Calculated properties

Task: estimate the hybrid DFT (HSE06) result for Hf4LiCu [Cmmm, orthorhombic] (remark: without LO-TO splitting).
Answer: top optical phonon 434 cm-1

Task: estimate the rev-vdW-DF2 result for Ta5V [P4/mmm, tetragonal] (ε_[110] = +3%, uniaxial) (remark: without LO-TO splitting).
Answer: top optical phonon 205 cm-1